formula; case; method; min. d(C–Co), adsorbate C to surface Co [angstrom]; min. d(H–Co), adsorbate H to surface Co [angstrom]; maximum adsorption-induced C–H bond length change [angstrom]
CH₂ on the bare cobalt (0001) surface; intact molecule, surface coverage 1.19 nm^-2; r²SCAN+rVV10; 1.95; 1.76; 0.077